Computed values

1. monoclinic ordered KNa0.5Rb0.5AgBi (Pm): DFT-r2SCAN mean bond length at the K site for 15-fold coordination 3.932 Å, mean bond length at the Na site for 15-fold coordination 3.943 Å